Within CCSD(T)//ωB97X-D3(BJ), gaseous AlHEt (name: ethylhydridoaluminium) is found to have an adiabatic ionization energy of 6.52 eV.
Within B2GP-PLYP-D3(BJ)//ωB97X-D3(BJ), gaseous Ga(CF3) (name: (trifluoromethyl)gallium) (remark: not checked against measurements) is found to have an adiabatic ionization energy of 8.49 eV, a vertical electron affinity of 0.51 eV, an adiabatic electron affinity of 0.59 eV and an anion vertical detachment energy of 0.65 eV.
Within CCSD(T)//ωB97X-D3(BJ), gaseous MoF2Cl3 (name: trichlorodifluoromolybdenum) (remark: not checked against measurements) is found to have an adiabatic ionization energy of 9.34 eV, a vertical electron affinity of 3.54 eV, an adiabatic electron affinity of 4.01 eV and an anion vertical detachment energy of 4.29 eV.
Within ωB97M-V//ωB97X-D3(BJ), gaseous SbS2 (name: antimony disulfide) (remark: not checked against measurements) is found to have an adiabatic ionization energy (the cation is rearranged) of 7.27 eV, a vertical electron affinity of 3.25 eV, an adiabatic electron affinity of 3.49 eV and an anion vertical detachment energy of 3.55 eV.
gaseous FeS (name: iron monosulfide) was studied in ωB97M-V//ωB97X-D3(BJ) (remark: not checked against measurements; a ground state's spin is unsure), where its adiabatic ionization energy equals 8.16 eV, its adiabatic electron affinity equals 1.78 eV and its anion vertical detachment energy equals 1.87 eV.
gaseous C4H3N2 (SMILES [c]1ccnnc1) was studied in ωB97M-V//ωB97X-D3(BJ) (remark: not checked against measurements; spin-contaminated), where its adiabatic ionization energy equals 8.47 eV.
Within ωB97M-V//ωB97X-D3(BJ), gaseous MoOCl2(NMe3) (name: dichlorooxo(trimethylamine)molybdenum) (remark: not checked against measurements; a ground state's spin is unsure) is found to have an adiabatic ionization energy of 7.18 eV.
gaseous Ag (name: silver atom) was studied in ωB97M-V//ωB97X-D3(BJ) (remark: not checked against measurements), where its adiabatic ionization energy equals 7.26 eV.
Within ωB97M-V//ωB97X-D3(BJ), gaseous VCl2(OEt) (name: dichloro(ethoxo)vanadium) (remark: not checked against measurements) is found to have an adiabatic ionization energy of 8.57 eV.
gaseous CH2NC was studied in ωB97M-V//ωB97X-D3(BJ) (remark: not checked against measurements), where its adiabatic ionization energy equals 9.29 eV.
Within ωB97M-V//ωB97X-D3(BJ), gaseous CH3CH2CH2CHCHCH2 (remark: not checked against measurements) is found to have an adiabatic ionization energy of 7.19 eV.
gaseous H3PO4 (name: phosphoric acid) was studied in B2GP-PLYP-D3(BJ)//ωB97X-D3(BJ) (remark: not checked against measurements), where its adiabatic ionization energy equals 10.54 eV.